{"formula": "4H-silicon carbide", "case": "Cu_Si center, 4H polytype, charge -1, spin 1, on the hexagonal site of Si, about C3v symmetry, nucleus: C with 3 Si at 1.84 to 1.85 Å and 1 Cu at 2.02 Å, 2.02 Å from the atom with the most spin, mean of 3 alike", "xc": "PBEsol on HSE06 geometries", "remark": "not fully relaxed", "isotropic HFCC for ¹³C [MHz]": 20.9, "¹³C anisotropic hyperfine parameter b (A∥ = a + 2b) [MHz]": 12.3, "Voronoi spin population of the atom [electrons]": 0.287}